First-principles data

At the PET-OMat-S (machine-learned potential) level, molybdenite (MoS2) [P63/mmc] (at 2 GPa) (remark: doubtful: it includes the strain energy of another functional's geometry) shows a ΔH relative to the 1T polytype of -275.1 meV per atom.